Calculated properties

PbRu2O6 (space group P-31m), (10-11) surface, 13.4 Å film
functional: r2SCAN
nearest-neighbor distance averaged over all atoms: 1.921 Å
extent of the slab's atomic coordinates along the surface normal: 13.39 Å
minimum atomic pair distance r$_{min}$: 1.680 Å

tetragonal V$_{2}$Sn intermetallic (space group No. 139), (100) slab, 4.8 Å slab
functional: LDA
E$_{vac}$ − E$_{F}$: 4.1 eV

tetragonal Mg$_{4}$FeRh$_{5}$ intermetallic (space group No. 123), (101) slab, 12.0 Å slab
functional: HSE06
E$_{vac}$ − E$_{F}$: 3.7 eV

monoclinic As$_{2}$In$_{7}$N$_{2}$P$_{3}$ (space group No. 8)
functional: r²SCAN+D3(BJ)-ATM
ΔH$_{f}$: -0.2 eV/atom

InGaAs2 (space group Pmm2), Bi substituting for As (next to 3 Ga and 1 In), 1 in 12
functional: optB88-vdW
computed occupied-unoccupied gap: 0.000 eV

LuBiO4 (space group C2/c), (010) surface, 10.9 Å film
functional: HSE06
surface energy σ: 1.2 J m⁻²

triclinic CdHg$_{5}$SeTe$_{5}$ (space group No. 1), neutral vacant Te site (Va$_\text{Te}$) (site 5 of 5), supercell of 24 atoms
functional: HSE06
computed largest gap near E$_{F}$: 0.745 eV
computed occupied-unoccupied gap: 0.745 eV

hafnium platinum sulfide Hf$_{3}$PtS$_{8}$, nanosheet
functional: optPBE-vdW
ionisation energy: 6.5 eV

rhombohedral BaBrCaSb (space group No. 166), neutral vacant Ca site (Va$_\text{Ca}$), supercell of 32 atoms
functional: r2SCAN
mean outward relaxation of the nearest neighbours around the defect: 0.134 Å
maximum atomic displacement in the host lattice: 0.176 Å

tetragonal cesium vanadium fluoride Cs$_{2}$VF$_{4}$(001) surface (space group No. 139), 21.9 Å slab
functional: PET-OMat-S (machine-learned potential)
remark: not the ground state
surface energy σ: 0.1 J m⁻²

monoclinic ordered YTa$_{0.5}$Nb$_{0.5}$O$_{4}$ (space group No. 5)
functional: r2SCAN
directionally averaged hole effective mass (harmonic mean): 1.823 m₀

strontium indium nitride SrInN, slab model of the (100) surface, thickness: approx. 10 Å, indexing: ordered cell
functional: HSE06
E$_{vac}$ − E$_{F}$: 2.9 eV

tetragonal Sr$_{2}$Pd intermetallic (space group No. 140), (100) slab, 3.7 Å slab
functional: HSE06
E$_{vac}$ − E$_{F}$: 2.4 eV

CaYAgS3 (space group C2/m), Se substituting for S (next to 4 Ag and 2 Y), 1 in 18
functional: LDA
remark: doubtful: it includes the strain energy of another functional's geometry
substitution energy E$_{sub}$: 0.5 eV

orthorhombic Nb$_{4}$Mo$_{3}$Fe intermetallic (space group No. 47)
functional: PBEsol
density of states within about 0.4 eV of the Fermi energy: 0.705 states/eV per atom
spin polarisation in the vicinity of the Fermi level: 6.52 %
maximum site-projected spin moment: 0.477 μ_B

monoclinic iron cobalt germanide FeCo$_{4}$Ge (space group No. 12)
functional: PBEsol
ΔH$_{f}$: -0.1 eV/atom

trigonal Co$_{5}$Ag$_{2}$Cu intermetallic (space group No. 156), Cd substituting for Ag (Cd$_\text{Ag}$) (next to 6 Ag and 6 Co), 12.5% Cd substitution
functional: TM
density of states within about 0.4 eV of the Fermi energy: 0.769 states/eV per atom
spin polarisation in the vicinity of the Fermi level: -57.39 %
net spin magnetisation per cell: 33.41 μ_B
maximum site-projected spin moment: 1.777 μ_B

Al2In2AsSb3 (space group C2)
functional: MACE-MPA-0 (machine-learned potential)
V/N: 31 Å^3/atom

ordered InTe$_{0.125}$S$_{0.25}$Se$_{0.625}$, neutral Se-on-S antisite defect (Se$_\text{S}$) (site 2 of 2) in a sheet, supercell of 32 atoms
functional: HISS
remark: doubtful
EA: 4.0 eV

rhombohedral scandium indium aluminum nitride Sc$_{3}$In$_{3}$AlN$_{7}$ (space group No. 160), Y substituting for Sc (Y$_\text{Sc}$) (site 1 of 3), substituted fraction x = 1/9
functional: r2SCAN
substitution energy E$_{sub}$: 0.8 eV

hexagonal YCu$_{3}$Al$_{2}$ intermetallic (space group No. 191), neutral Y-on-Al antisite defect (Y$_\text{Al}$), supercell of 54 atoms
functional: rev-vdW-DF2
density of states within about 0.4 eV of the Fermi energy: 0.451 states/eV per atom

rhombohedral nickel selenide (space group No. 166), nanosheet, 3-layer slab
functional: HSE06+D3(BJ)
computed band gap: 0.0 eV

tetragonal TiFe$_{2}$In intermetallic (space group No. 123), (110) slab, 6.4 Å slab
functional: BEEF-vdW
remark: doubtful
computed band gap: 0.0 eV

TiTaSi (space group P31m), Ge substituting for Si (6-fold site), 1 in 9
functional: HSE06
substitution energy E$_{sub}$: 0.5 eV

tetragonal TaPt$_{14}$Cu intermetallic (space group No. 123), Al substituting for Pt (Al$_\text{Pt}$) (site 5 of 5), 3.57% Al substitution
functional: PBEsol
density of states within about 0.4 eV of the Fermi energy: 0.937 states/eV per atom

monoclinic magnesium lead selenide MgPb$_{4}$Se$_{5}$ (space group No. 12)
functional: r²SCAN+rVV10+SOC
remark: doubtful: it includes the strain energy of another functional's geometry
ΔH$_{f}$: -0.7 eV/atom

monoclinic Au$_{8}$Ag$_{3}$ intermetallic (space group No. 12), (100) slab, 13.2 Å slab
functional: r²SCAN+SOC
E$_{vac}$ − E$_{F}$: 4.9 eV

monoclinic tin platinum oxide SnPt$_{2}$O$_{6}$ (space group No. 12), nanosheet, layer number N = 1
functional: r²SCAN+D3(BJ)-ATM
ionisation energy: 7.3 eV

rhombohedral Ta$_{3}$Mo$_{4}$ intermetallic (space group No. 166), (0001) slab, 19.5 Å slab
functional: vdW-DF-cx
density of states within about 0.2 eV of the Fermi energy: 0.741 states/eV per atom

rhombohedral manganese palladium sulfide MnPdS$_{2}$(11$\bar{2}$0) surface (space group No. 166), 7.8 Å slab
functional: vdW-DF2
density of states within about 0.2 eV of the Fermi energy: 0.580 states/eV per atom
spin polarisation in the vicinity of the Fermi level: -2.43 %
maximum site-projected spin moment: 3.669 μ_B

monoclinic ordered ZnGeP$_{1.5}$As$_{0.5}$ (space group No. 5)
functional: HSE06
directionally averaged hole effective mass (harmonic mean): 0.230 m₀

tetragonal AuAg$_{2}$In intermetallic (space group No. 139), (100) slab, 8.2 Å slab
functional: HSE06
remark: doubtful
density of states within about 0.2 eV of the Fermi energy: 0.336 states/eV per atom